First-principles data

compound; functional; remark; result
substitutional Ru at the Ni site 4.2 Å below the Al/Ni-terminated NiAl(110) surface; rev-vdW-DF2; -; "height of the ruthenium atom over the uppermost atoms of the pristine surface -4.14 Å; Ru offset from the lattice site 0.01 Å; shortest d(Ru–Al) 2.52 Å; shortest d(Ru–Ni) 2.87 Å; Bader charge on Ru -2.70 e; max. host atom displacement 0.06 Å"
Ru in place of one Si atom in the top plane of the Si-terminated hexagonal MoSi2(10-11) surface; rev-vdW-DF2; metastable, as a structure with a displaced host atom lies lower; "height of the ruthenium atom over the uppermost atoms of the pristine surface 0.02 Å; Ru offset from the lattice site 0.29 Å; shortest d(Ru–Si) 2.31 Å; shortest d(Ru–Mo) 2.58 Å; Bader charge on Ru -0.47 e; max. host atom displacement 0.22 Å"
substitutional Ru on one Si site 2.5 Å below the Si-terminated (112) surface of tetragonal WSi2; rev-vdW-DF2; -; "height of the ruthenium atom over the uppermost atoms of the pristine surface -2.27 Å; Ru offset from the lattice site 0.27 Å; shortest d(Ru–Si) 2.48 Å; shortest d(Ru–W) 2.49 Å; Bader charge on Ru -0.54 e; max. host atom displacement 0.51 Å"
Al/Co-terminated CoAl(110) with one outermost Al atom replaced by Ru; rev-vdW-DF2; magnetic, but relaxed without spin; "height of the ruthenium atom over the uppermost atoms of the pristine surface -0.10 Å; Ru offset from the lattice site 0.10 Å; shortest d(Ru–Co) 2.44 Å; shortest d(Ru–Al) 2.79 Å; Bader charge on Ru -0.46 e; max. host atom displacement 0.07 Å"
Ru in place of one Ir atom 3.8 Å below the Ir(100) surface; rev-vdW-DF2; the real surface reconstructs, unlike this one; "height of the ruthenium atom over the uppermost atoms of the pristine surface -3.78 Å; Ru offset from the lattice site 0.01 Å; shortest d(Ru–Ir) 2.71 Å; Bader charge on Ru 0.30 e; max. host atom displacement 0.01 Å"
substitutional Ru at a lattice site 4.0 Å below the ferromagnetic Co(0001) surface; rev-vdW-DF2; -; "height of the ruthenium atom over the uppermost atoms of the pristine surface -3.94 Å; Ru offset from the lattice site 0.02 Å; shortest d(Ru–Co) 2.48 Å; Bader charge on Ru -0.21 e; change in the slab's magnetic moment -1.5 μB; max. host atom displacement 0.07 Å"
substitutional Ru impurity at a lattice site 3.9 Å beneath the (100) surface of Pd; rev-vdW-DF2; -; "height of the ruthenium atom over the uppermost atoms of the pristine surface -3.88 Å; Ru offset from the lattice site 0.00 Å; shortest d(Ru–Pd) 2.72 Å; Bader charge on Ru 0.33 e; max. host atom displacement 0.04 Å"